{"formula": "monoclinic ordered Hf₂CoAs₀.₅P₀.₅", "sg": "Pm", "xc": "r²SCAN", "net magnetic moment μ [μB/atom]": 0.00}
{"formula": "orthorhombic TiAgAl", "sg": "Imma", "xc": "r²SCAN", "net magnetic moment μ [μB/atom]": 0.48}
{"formula": "orthorhombic VCrB₃", "sg": "Cmcm", "xc": "r²SCAN", "net magnetic moment μ [μB/atom]": 0.00}
{"formula": "cubic Hf₂FeCu", "sg": "Fm3̄m", "xc": "r²SCAN", "net magnetic moment μ [μB/atom]": 0.09}
{"formula": "LaYSi", "sg": "P4/nmm", "xc": "r²SCAN", "net magnetic moment μ [μB/atom]": 0.56}
{"formula": "triclinic LaY₂In₂", "sg": "P1̄", "xc": "r²SCAN", "net magnetic moment μ [μB/atom]": 0.00}
{"formula": "triclinic FeTeBr₇", "sg": "P1", "xc": "r2SCAN+U+rVV10", "net magnetic moment μ [μB/atom]": 0.00}
{"formula": "monoclinic Rb₃NpGe₂O₈", "sg": "C2/m", "xc": "r2SCAN+U", "net magnetic moment μ [μB/atom]": 0.14}
{"formula": "cubic Fr₂LiYbCl₆", "sg": "Fm3̄m", "xc": "r2SCAN+rVV10", "net magnetic moment μ [μB/atom]": 0.10}
{"formula": "triclinic TlGdI₄", "sg": "P1̄", "xc": "r2SCAN+rVV10", "net magnetic moment μ [μB/atom]": 1.17}
{"formula": "cubic YFe₄Zn", "sg": "F4̄3m", "xc": "r²SCAN", "net magnetic moment μ [μB/atom]": 1.54}
{"formula": "La2Cu2AsO2Se", "sg": "P4mm", "xc": "r²SCAN", "net magnetic moment μ [μB/atom]": 0.00}
{"formula": "monoclinic FrReBr₆", "sg": "C2/c", "xc": "r2SCAN+rVV10", "net magnetic moment μ [μB/atom]": 0.25}
{"formula": "Ba4Fe2WMoO12", "sg": "C2", "xc": "r2SCAN+U", "net magnetic moment μ [μB/atom]": 0.00}
{"formula": "triclinic YFeW₂O₈", "sg": "P1̄", "xc": "r2SCAN+U", "net magnetic moment μ [μB/atom]": 0.00}
{"formula": "GdPt2Si2", "sg": "P4/nmm", "xc": "r²SCAN", "net magnetic moment μ [μB/atom]": 0.00}
{"formula": "rhombohedral Cs₂InW₃O₁₂", "sg": "R3̄m", "xc": "r²SCAN", "net magnetic moment μ [μB/atom]": 0.06}
{"formula": "tetragonal HfNi₄As₂", "sg": "P4₂/mnm", "xc": "r²SCAN", "net magnetic moment μ [μB/atom]": 0.00}
{"formula": "antiperovskite MgNi₃C", "xc": "r²SCAN", "net magnetic moment μ [μB/atom]": 0.11}
{"formula": "orthorhombic Pu(PO₄)F", "sg": "Pnma", "xc": "r2SCAN+U", "net magnetic moment μ [μB/atom]": 0.57}
{"formula": "orthorhombic Mn₂GeO₄", "sg": "Imma", "xc": "r2SCAN+U", "net magnetic moment μ [μB/atom]": 0.00}
{"formula": "rhombohedral Bi₈Rh₈O₂₇", "sg": "R3m", "xc": "r²SCAN", "net magnetic moment μ [μB/atom]": 0.00}
{"formula": "orthorhombic CeRhGe", "sg": "Pnma", "xc": "r²SCAN", "net magnetic moment μ [μB/atom]": 0.32}
{"formula": "orthorhombic UWB₄", "sg": "Pbam", "xc": "r²SCAN", "net magnetic moment μ [μB/atom]": 0.00}